RPBE gives Co substituting for Mo at the coincidence interface of tetragonal MoSi2(110) with Si-terminated 3C-SiC(111) (one solute atom per 0.71 nm², matched at 4:9 surface cells, rotated by 0.1°, SiC strained by -2% and -2.3%) (remark: the same calculation in r2SCAN missed its lab check; an idealized interface, with no sites tried inside the SiC) a Rice-Wang change in the work of separation per solute atom (negative if embrittling) (solute on the MoSi2 fracture surface) of -0.35 eV.
r2SCAN meta-GGA gives a Ga atom (bonded to 5 O; 3.53 Å from the defect) at an O vacancy holding one H (charge -1; as H on metal; the missing O was bonded to 1 In, 1 Ga and 2 Zn; nearest metals Zn at 1.5 Å, Ga at 1.7 Å, Zn at 2.0 Å, In at 2.6 Å and Ga at 3.5 Å) in amorphous indium gallium zinc oxide with an atomic ratio of In:Ga:Zn = 1:3:6 (remark: such values missed their lab check; a learned potential made the glass; metals trap two of the electrons, and in HSE06 such forms are almost never as stable as charge +1) a quadrupole coupling C_Q of ⁷¹Ga of 25.5 MHz and a field-gradient asymmetry η of 0.69.
rev-vdW-DF2//r2SCAN+rVV10 predicts that Zr(NEtMe)4 adsorbed on hydroxylated bixbyite In2O3(111), with 3.4 bridging OH per nm² (coverage 0.56 per nm², reacted: ZrC12H33N4 (with H from the surface, on O)) (remark: not checked against measurements; other products may be lower) has a reactive adsorption energy from the gas (negative if exothermic) of -1.81 eV.
binary-encounter-Bethe (BEB) theory on G0W0 levels//ωB97X-D3(BJ) gives gaseous GeH4 (name: germane) (remark: not checked against measurements) an electron-impact ionization rate coefficient (Maxwellian electrons, kT = 2 eV) of 9.5e-17 m³/s, an electron-impact ionization rate coefficient (Maxwellian electrons, kT = 3 eV) of 1e-15 m³/s, an electron-impact ionization rate coefficient (Maxwellian electrons, kT = 5 eV) of 7.6e-15 m³/s and an electron-impact ionization rate coefficient (Maxwellian electrons, kT = 10 eV) of 4e-14 m³/s.
r2SCAN+rVV10 predicts that an O atom (in C11H10Co2O5; bonded to C, and to Mo of the surface; one of 2 alike) of the adsorbed product of the step CCTBA → CO* + C11H10Co2O5* (CCTBA dissociates at its Co-C bond) on uncovered (110) face of molybdenum (adsorption density 0.89 nm⁻²) (remark: the product may have lower forms) has a bond length O-C of 1.26 Å, a bond length O-Mo (to the surface) of 2.16 Å and a height above the adsorbate-free surface's top heavy atom of 2.2 Å.
ωB97M-V/SMD//B3LYP-D4 gives the combined attack of HF and H$_{3}$O⁺ on a GeH(SiH$_{3}$)$_{2}$-SiH$_{3}$ cluster representing SiGe with Ge–Si bond rupture in aqueous medium (explicit solvation +3 H2O, 1 M etchant, components pre-bound, dissociative mechanism) (remark: this method missed its lab check) an electronic energy of the reactant complex relative to the separated reactants of -21.1 kJ/mol, an electronic energy of the first transition state relative to the separated reactants (Ge-Si breaks and 2 H transfers) of 135.6 kJ/mol, an electronic energy of the intermediate relative to the separated reactants (with the bond broken and nothing in its place) of 82.8 kJ/mol, an electronic energy of the second transition state relative to the separated reactants (Ge-F forms) of 89.2 kJ/mol and an electronic energy of the product complex relative to the separated reactants of -28.9 kJ/mol.
binary-encounter-Bethe (BEB) theory on G0W0 levels//ωB97X-D3(BJ) predicts that gaseous TaF2Cl3 (name: trichlorodifluorotantalum) (remark: not checked against measurements) has a total electron-impact ionization cross section at 15 eV of 1.07 Å², a total electron-impact ionization cross section at 20 eV of 4.61 Å², a total electron-impact ionization cross section at 30 eV of 9.75 Å², a total electron-impact ionization cross section at 50 eV of 14.2 Å², a total electron-impact ionization cross section at 70 eV of 15.5 Å² and a total electron-impact ionization cross section at 100 eV of 15.4 Å².
r2SCAN ΔSCF on HSE06 geometries gives a Zn atom (bonded to 3 O at 1.97 to 2.11 Å and 1 N at 2.05 Å; bonded to the added N; 0.4 Å into the amorphous InGaZn4O7 from the interface) at an O vacancy with 2 N in place of 2 O beside it (charge +3; spin moment 1 μB; 0.8 Å into the amorphous Al2O3 from the interface) in a stack of a-Al$_{2}$O$_{3}$ on a-InGaZn$_{4}$O$_{7}$ (remark: atoms' shifts narrowly missed their lab check; one small model of the interface; the mean of any spin-split line; includes a wider rearrangement of the stack; atoms move off their sites) a core-level Zn 2p binding-energy shift (relative to the mean line inside the amorphous InGaZn4O7 without the defect) of 1.06 eV.
ωB97M-V//ωB97X-D3(BJ) predicts that the gas-phase dissociation Mn(iPr-amd)2⁺ → Mn(iPr-amd)⁺ + iPr-amd (iPr-amd: N,N'-diisopropylacetamidinato) (remark: not checked against measurements) has a dissociation energy at 0 K of 3.78 eV.
r2SCAN meta-GGA predicts that the point defect K$_{Si}$ in Co1 Si2 [Fm$\bar{3}$m] (remark: not checked against measurements) has a solution energy (against bulk K and bulk Si) of 6.24 eV.
r2SCAN meta-GGA gives the V_C–O complex in C1 Ti1 [Fm$\bar{3}$m] (O coordination: 6 Ti, incl. E$_{f}$(V_C) vs. elemental C, O source: O$_{2}$ gas) (remark: not checked against measurements) a solution energy (without zero-point energy) of -4.49 eV and a solution energy (with zero-point energy) of -4.46 eV.
ωB97M-V//ωB97X-D3(BJ) predicts that the gas-phase reaction AlF$_{3}$ + HBr → AlBrF$_{2}$ + HF (remark: this method missed its lab check on activation energies; the saddle lies below the separated products) has an activation enthalpy at 298 K (from separated reactants, singlet path) of -20.0 kJ/mol.
rev-vdW-DF2 gives the reaction Mo(HN(CH3)2)(N(CH3)2)2(NH2)* → Mo(N(CH3)2)2(NH2)* + HN(CH3)2* on Mo/N-terminated β-Mo2N(001) (remark: this method missed its lab check; the program warned about an electronic state; only an estimate, as no saddle converged) an activation barrier from the adsorbed reactant of 0.83 eV.
G0W0@r2SCAN + r2SCAN relaxation energies predicts that the point defect Pb$_{Li}$ in ferroelectric LiTaO$_{3}$ [R3c] (remark: spin-orbit coupling matters here, and is left out; the host's gap is unsure; not converged with the cell's size; not checked against measurements) has a transition level above valence band (+3/+1) of 2.47 eV.
r2SCAN+rVV10 gives PDMAT on a bare Pt(111) slab (undissociated, 0.94 molecules/nm²) (remark: partly dissociated, with a bond stretched by over 18%) a shortest bond from adsorbate Ta to surface Pt of 2.67 Å, a shortest bond from adsorbate N to surface Pt of 2.11 Å, a largest change in Ta-N bond length on adsorption of 0.429 Å, a largest change in C-N bond length on adsorption of 0.032 Å and a largest change in C-H bond length on adsorption of -0.017 Å.
ωB97M-V/SMD//B3LYP-D4 with no outer waters gives [Pt(C$_{2}$H$_{3}$O$_{2}$)$_{2}$(H$_{2}$O)$_{2}$]⁰(aq) (square planar, singlet, ligand bound by 2 carboxyl O; ligand, in any protonation state: acetate) an intrinsic atomic orbital charge on Pt of 0.89 e, a mean intrinsic atomic orbital charge per acetate ligand of -0.55 e, a mean intrinsic atomic orbital charge per water ligand of 0.11 e and an intrinsic atomic orbital charge on the most positive H of 0.437 e.
RPBE on r2SCAN geometries predicts that Sn$_{i}$ diffusion in C2 Si1 Ti3 [P6$_{3}$/mmc] (remark: not checked against measurements) has a migration barrier (within the (001) plane) of 1.34 eV and a solution energy at the highest saddle (against bulk Sn) of 2.94 eV.
RPBE on r2SCAN geometries gives the point defect Os$_{Nb}$ in Nb [Im$\bar{3}$m] (remark: not checked against measurements) a solution energy (against bulk Os) of -1.10 eV.
r2SCAN meta-GGA predicts that an O atom (bonded to 3 In and 1 Zn; 3.24 Å from the defect) at an O vacancy with one H 3.9 Å away (charge +1; as H on metal; the missing O was bonded to 1 In and 3 Zn; the metals nearest to the vacant site are Zn at 2.0 Å, Zn at 2.1 Å, Zn at 2.4 Å, In at 2.5 Å and In at 3.0 Å) in amorphous indium gallium zinc oxide with an atomic ratio of In:Ga:Zn = 3:1:1 (remark: not checked against measurements; a learned potential made the glass; without the cell's charged background, about 0.2 eV higher per unit of positive charge; with the core hole its sign may differ) has an initial-state O 1s binding-energy shift (relative to its element's mean in the defect-free film) of 0.27 eV and an initial-state O 1s binding-energy shift (relative to the same atom without the defect) of 0.14 eV.
DD-r2SCAN gives the point defect Tc$_{Al}$ in wurtzite AlN (overall spin moment 4 μB when the defect charge is 0, 5 μB when it is -1, metastable arrangement when it is 0) (remark: such values missed their lab check) a vertical emission energy if radiative (electron capture at charge 0) of 1.76 eV, a vertical photoionization energy (electron release from charge -1) of 3.65 eV, a vertical emission energy if radiative (hole capture at charge -1) of 3.00 eV and a vertical photoionization energy (hole release from charge 0) of 4.89 eV.
HSE06 on r2SCAN geometries predicts that a Ga atom (bonded to 5 O; 3.15 Å from the defect) at an O vacancy holding two H (charge +2; as one H on metal and a hydroxyl; the missing O was bonded to 3 Ga; nearest metals Ga at 1.6 Å, Ga at 2.6 Å, Ga at 3.0 Å, Ga at 3.3 Å and Ga at 3.3 Å) in non-crystalline Ga-Zn oxide of metal composition Ga:Zn = 5:1 (remark: such values missed their lab check; a learned potential made the glass; the sign means little, as η is near 1) has a quadrupole coupling C_Q of ⁷¹Ga of 9.5 MHz.
HSE06 ΔSCF on r2SCAN geometries predicts that B on Ga's site next to interstitial Li in wurtzite GaN [P63mc] (charge +1, atom: Li with 5 N at 1.87 to 2.29 Å, 1 B at 2.11 Å and 5 Ga at 2.25 to 2.54 Å, part of the defect) (remark: such values missed their lab check, which had only other elements) has a core-level Li 1s binding-energy shift (relative to Li on Ga's site at charge -2) of 3.78 eV.
transition-state theory with Eckart tunneling on PBE0-D3(BJ)//ωB97X-D3(BJ) gives the gas-phase reaction Hf(MeCp)2(CH3)2 + SiH(NH2)3 → HfH(MeCp)(CH3)2 + Si(NH2)3(cyclo[C(CH3)CHCHCHCH]) (second reactant: a molecular model of a hydride on nitride; surface modeled: silicon nitride) (remark: not checked against measurements; another of the model's groups binds in the highest saddle, which may lie too low) a log10 of the rate constant in cm³ molecule⁻¹ s⁻¹ (100 °C, high-pressure limit) of -38.3, a log10 of the rate constant in cm³ molecule⁻¹ s⁻¹ (200 °C, high-pressure limit) of -33.8, a log10 of the rate constant in cm³ molecule⁻¹ s⁻¹ (300 °C, high-pressure limit) of -30.9 and a log10 of the rate constant in cm³ molecule⁻¹ s⁻¹ (400 °C, high-pressure limit) of -28.8.
LAK on r2SCAN geometries predicts that an O atom (bonded to 3 Ga; 3.64 Å from the defect) (the higher in coupling of 2 such) at an O vacancy holding two H (charge +2; as one H on metal and a hydroxyl; the missing O was bonded to 3 Ga; nearest metals Ga at 1.9 Å, Ga at 2.3 Å, Ga at 2.5 Å, Ga at 2.7 Å and Ga at 2.9 Å) in amorphous Ga2O3 (remark: such values missed their lab check; a learned potential made the glass) has a quadrupole coupling C_Q of ¹⁷O of 5.23 MHz.
ωB97X-D3(BJ) predicts that the gas-phase silylation Cu(acac)2 + SiH$_{2}$Cl$_{2}$ = Cu(SiHCl$_{2}$)(acac) + Hacac (Hacac: acetylacetone (enol), acac: acetylacetonate) has a Cu-O distance (reacting bond in the first reactant) of 1.92 Å, a Cu-O Mayer bond order (reacting bond in the first reactant) of 1.16, a Hirshfeld charge on the Cu in the first reactant of 0.65 e, a H-Si distance (reacting bond in the second reactant) of 1.47 Å and a H-Si Mayer bond order (reacting bond in the second reactant) of 0.94.
DD-r2SCAN gives N$_{O}$-Va$_{O}$ in α-Al$_{2}$O$_{3}$ (spin state with total moment 0 μB for defect charge +1 and 1 μB for defect charge 0) a transition level above valence band (+1/0) of 5.17 eV and a transition level below conduction band (+1/0) of 4.98 eV.
rev-vdW-DF2 gives 6-layer WSe$_{2}$ in AbA BcB CaC BcB CaC AbA stacking (site order: bottom to top, uppercase = anion) (remark: not checked against measurements) a lattice constant (fixed at the lone layer's) of 3.299 Å, an electrostatic potential step (vacuum above minus below) of -160.5 mV and an out-of-plane 2D polarization (positive upward) of -1.421 pC/m.
r2SCAN+rVV10 gives O-covered Ag(100) at a coverage of 12.0 O atoms/nm², starting from the clean surface (1.33 nm² surface cell) (remark: a rebuilt layer, which a real surface needn't reach) a mean Bader charge (added O bonded to 5 Ag, with at least one of those over 0.6 Å above it) of -1.01 e and a mean O-Ag bond length (added O bonded to 5 Ag, with at least one of those over 0.6 Å above it) of 2.245 Å.
HSE06 hybrid DFT gives the point defect Zn$_{i}$ in rock-salt PbSe [Fm$\bar{3}$m] a distance from the Zn atom to its nearest neighbour, Se (charge +2) of 2.49 Å.
r2SCAN on r2SCAN+rVV10 geometries gives substitutional Al_Hf defect at the (010) 180° domain wall of Pca2_1 HfO$_{2}$ (tetragonal pattern preserved, polar layers aligned, ε = -2% biaxial ⊥ polar axis, q = -1, site (0, 0, 0) in the non-polar parent cell, 52 Å² of wall per defect, O kept within its cation tetrahedron during wall motion) (remark: not checked against measurements) a barrier for the same area of wall without the defect of 0.190 eV.
rev-vdW-DF2 predicts that CH$_{3}$CH(CH$_{3}$)OH adsorbed on Cl-precovered Ir(111) with 7.8 Cl atoms per nm² (surface cell area 1.03 nm²) (remark: this method missed its lab check on clean surfaces; the layer rearranges into a higher form than its reference, and a lower one may exist; the search may have missed a lower arrangement of the layer) has an adsorption energy (negative if bound) of -0.50 eV and a change in adsorption energy from the clean surface (positive if weaker) of 0.36 eV.
ωB97X-D3(BJ) gives gaseous P(OH)(OiPr)2⁻ (doublet, in loosely held pieces, anion of: hydroxydiisopropoxyphosphine) a Hirshfeld charge on the P atom of -0.06 e and a Hirshfeld spin population on the P atom of 0.69.